At the PBE0-1/3+SOC level, Ba2SrCl6 [P-62m] (remark: without LO-TO splitting) shows a highest phonon wavenumber at q = 0 (without LO–TO splitting) of 226 cm-1.